DFT results

Crystal, Space group, System, Method, "Distance from the Y atom to its nearest neighbour, O (charge +1) [Å]", Displacement of the Y atom from the lattice site (charge +1) [Å], "Distance from the Y atom to its nearest neighbour, O (charge 0) [Å]", Displacement of the Y atom from the lattice site (charge 0) [Å], "Distance from the Y atom to its nearest neighbour, O (charge -1) [Å]", Displacement of the Y atom from the lattice site (charge -1) [Å]
MgAl2O4 spinel, "Fd-3m, #227", Y-for-Al substitution, DD-RSH-CAM, 2.09, 0.06, 2.17, 0.00, 2.18, 0.18